DFT results

crystal & system & functional & remark & result \\
\hline
amorphous HfO2 with 6.7 OH per nm² & reaction O-[C3H9Si]* + ZrCp(NMe2)3 → O-Zr(C5H5)(NMe2)2* + [C3H9Si]NMe2 (ZrCp(NMe2)3 = (cyclopentadienyl)tris(dimethylamido)zirconium) at a full inhibitor layer of (dimethylamino)trimethylsilane (bound by SiMe3(NMe2) + H* → SiC3H9* + C2H7N; 2.5 per nm²), less one molecule per cell,, 1.19 nm² cell & rev-vdW-DF2//r²SCAN+rVV10 & not checked against measurements; one patch of a glass that a learned potential made & reaction energy (from the separated reactants to the adsorbed products) -1.24 eV; reaction energy (from the separated reactants to the separated products) -0.60 eV \\
bare (110) face of tungsten & MoCl5 adsorbed on a full inhibitor layer of phenol (bound by phenol → C6H5O* + ½ H2; 2.7 per nm²), less one molecule per cell,, 10 Pa gas pressure, 1.48 nm² cell & transition-state theory on rev-vdW-DF2//r²SCAN+rVV10 & not checked against measurements; with estimated vibrations & log10 of the equilibrium fractional coverage by the intact molecule, ignoring reactions (400 °C) 0.0 \\
TiN(111), with a full layer of O in the places of the next N, and H on one O in three, carrying the product of O-H* + Ru(EtCp)(NC4H4) → O-Ru(EtCp)* + pyrrole & reaction Ru(EtCp)* + H2 → RuH(EtCp)* + H* (with that H on an atom that held the fragment), 0.93 nm² cell, gas at 10 Pa & transition-state theory on optB88-vdW//r²SCAN+rVV10 & not checked against measurements; the precursor's own reaction is doubtful & Arrhenius activation energy of the reaction from the adsorbed state (250 °C) 0.68 eV; log10 of the rate constant of the reaction from the adsorbed state in s⁻¹ (250 °C) 4.8; log10 of the forward rate per site in s⁻¹, ignoring the reverse reaction (250 °C) -2.8 \\
α-cristobalite SiO2(101) with 4.9 Q³ silanols per nm² & HfCl4 adsorbed on a full inhibitor layer of (dimethylamino)trimethylsilane (bound by SiMe3(NMe2) + H* → SiC3H9* + C2H7N; 2.5 per nm²), A = 1.63 nm² per cell & rev-vdW-DF2//r²SCAN+rVV10 & not checked against measurements & molecular adsorption energy (negative if bound) -0.32 eV \\
bare Ru(0001) & reaction HfCp2Cl2 → Hf(C5H5)2Cl* + Cl* (HfCp2Cl2 = dichlorobis(cyclopentadienyl)hafnium) at a full inhibitor layer of acetylacetone (enol) (bound by Hacac → C5H7O2* + ½ H2; 2.5 per nm²), 1.57 nm² cell, gas at 10 Pa & transition-state theory on optB88-vdW//r²SCAN+rVV10 & not checked against measurements; from a constrained structure, not a true saddle; the inhibitors move aside, over an unknown barrier; the top may be a constrained point on the way into the layer; with estimated vibrations & log10 of the rate constant of the reaction from the adsorbed state in s⁻¹ (250 °C) 3.7 \\